{"formula": "NaBa4CuC2O10", "sg": "I-42m, #121", "case": "at 12 gigapascals", "xc": "vdW-DF-C09", "theoretical smallest direct gap [eV]": 1.815}